Computed values

Within PBEsol, Ni4WNb3Si4 (Pm) (under biaxial strain of -0.8% in the (001) plane) is found to have a largest Nb–ligand distance in the first coordination shell of 3.405 Å and an out-of-plane strain normal to (001) of 0.779 %.

ordered Ta0.75Nb0.25C (Cmmm) was studied in PBE, where its largest Nb–ligand distance in the first coordination shell equals 2.251 Å.

Within PBE+D3(BJ), BiNbSe4 (P2/m) (+3% biaxial strain in the (100) plane) is found to have a largest Nb–ligand distance in the first coordination shell of 2.649 Å and an out-of-plane strain normal to (100) of -2.084 %.

Within PBEsol, ScHf2Nb (Pmm2) (-3% biaxial strain in the (001) plane) is found to have a largest Nb–ligand distance in the first coordination shell of 3.197 Å and an out-of-plane strain normal to (001) of 2.950 %.

Within PBE, NbTaZrN3 (Imm2) (-0.5% strain applied along the [100] axis) is found to have a largest Nb–ligand distance in the first coordination shell of 2.317 Å and an average strain perpendicular to the loading direction of 0.150 %.

Nb4TaZrN6 (C2/m) (at p = 5 GPa) was studied in r2SCAN, where its largest Nb–ligand distance in the first coordination shell equals 2.363 Å and its ΔV/V equals -1.587 %.

Within r2SCAN, MoWNbSi6 (Imm2) (at p = 4 GPa) is found to have a largest Nb–ligand distance in the first coordination shell of 2.648 Å and a ΔV/V of -1.832 %.

Within LDA, Nb2TaSrO6 (Amm2) (-0.8% strain applied along the [001] axis) is found to have a largest Nb–ligand distance in the first coordination shell of 2.168 Å and an average strain perpendicular to the loading direction of 0.173 %.

Within PBEsol, TaNbSb2 (Imm2) (+1.6% biaxial strain in the (100) plane) is found to have a largest Nb–ligand distance in the first coordination shell of 2.782 Å and an out-of-plane strain normal to (100) of -1.903 %.

ordered K0.5Li0.5NbO3 (C2) (under biaxial strain of +1.6% in the (001) plane) was studied in r2SCAN, where its largest Nb–ligand distance in the first coordination shell equals 2.116 Å.

Within rev-vdW-DF2, Mo2WNbS8 (Pmm2) (+0.8% strain applied along the [100] axis) is found to have a largest Nb–ligand distance in the first coordination shell of 2.454 Å and an average strain perpendicular to the loading direction of -0.143 %.

Ti3NbO8 (C2/m) (under biaxial strain of -2.4% in the (001) plane) was studied in PBEsol, where its largest Nb–ligand distance in the first coordination shell equals 2.001 Å and its out-of-plane strain normal to (001) equals 2.965 %.

Within r2SCAN, Nb3TaO8 (C222) (-2% biaxial strain in the (100) plane) is found to have a largest Nb–ligand distance in the first coordination shell of 2.201 Å and an out-of-plane strain normal to (100) of 1.512 %.

Within r2SCAN+D3(BJ), MoW2NbS5Te3 (Pm) (under biaxial strain of -1% in the (001) plane) is found to have a largest Nb–ligand distance in the first coordination shell of 2.400 Å and an out-of-plane strain normal to (001) of 0.596 %.

ordered Ta0.5Nb0.5N (Imm2) (under biaxial strain of +2.4% in the (001) plane) was studied in PBEsol, where its largest Nb–ligand distance in the first coordination shell equals 2.259 Å and its out-of-plane strain normal to (001) equals -1.296 %.

HfTi2NbSi4 (Pmmm) (+1.2% biaxial strain in the (001) plane) was studied in r2SCAN, where its largest Nb–ligand distance in the first coordination shell equals 2.933 Å and its out-of-plane strain normal to (001) equals -1.095 %.